[DD-r²SCAN] 4H-CSi, pair made of a vacancy on the Si sublattice and F at an interstitial site (V_{Si}–F_{i}), quasi-cubic Si site, spin moment 2 μB in charge state -1 and 1 μB in charge state -2 (remark: the spin is unsure): trap level Et − Ev (1-/2-) = 2.64 eV, trap depth Ec − Et (1-/2-) = 0.86 eV
[r²SCAN] monoclinic HfO2 (space group P21/c), Al on Hf's site next to Ta on Hf's site, in its lowest form at each charge (remark: its two charges lie on unlike sites or axes; not checked against measurements): trap level Et − Ev (0/1-) = 4.13 eV, linear pressure coefficient of ε(0/-1) − E_VBM = 19 meV/GPa, pressure coefficient of the energy separation from the (0/-1) level up to the CBM = -14 meV/GPa
[HSE] zinc-blende CdTe (space group F-43m), Os on Cd's site, net spin 0 μB at charge +2 and 1 μB at charge +1: trap level Et − Ev (2+/1+) = 0.45 eV, trap depth Ec − Et (2+/1+) = 1.06 eV
[DD-r²SCAN] quartz (O2Si) (space group P3221), pair made of O-site F and a vacancy on the O sublattice (F_{O}–V_{O}), spin-polarized, total moment 0 μB at charge state +3 and 1 μB at charge state +2, not the lowest-energy structure but a metastable one at charge state +3 (remark: one charge is never the lowest (negative U); the pair isn't bound at some charges; an unsure charge correction): trap level Et − Ev (3+/2+) = 2.54 eV, trap depth Ec − Et (3+/2+) = 8.04 eV
[DD-RSH-CAM] HfO4Zr (space group Cmmm), Hf-site Sr (Sr_{Hf}): trap level Et − Ev (1+/1-) = 1.36 eV, trap depth Ec − Et (1+/1-) = 5.16 eV, trap level Et − Ev (1-/2-) = 1.63 eV, trap depth Ec − Et (1-/2-) = 4.89 eV
[G₀W₀@r²SCAN + r²SCAN relaxation energies] hafnon (HfO4Si), Si-site Na (Na_{Si}) (remark: an unsure finite-size correction; the host's gap may be too narrow; the carriers probably lie mostly on the host's atoms; not converged with the cell's size; not checked against measurements): trap level Et − Ev (2-/3-) = 2.65 eV
[DD-r²SCAN] sapphire (Al2O3), pair made of Al-site Si and Al-site Zn (Si_{Al}–Zn_{Al}), global-minimum configuration found for each charge state (remark: its two charges lie on unlike sites or axes; not checked against measurements): trap level Et − Ev (1+/0) = 1.27 eV, linear pressure coefficient of ε(+1/0) − E_VBM = 3 meV/GPa, pressure coefficient of the energy separation from the (+1/0) level up to the CBM = 47 meV/GPa
[HISS] C-type O3Y2, Y-site Zr (Zr_{Y}), Y site with O coordination number 6 and average bond distance 2.28 Å, supercell moment 1 μB for charge 0, 0 μB for charge -1, metastable atomic arrangement for charge -1 (remark: the host itself traps this carrier about as well; this method missed its lab check): trap level Et − Ev (0/1-) = 6.21 eV, trap depth Ec − Et (0/1-) = 0.21 eV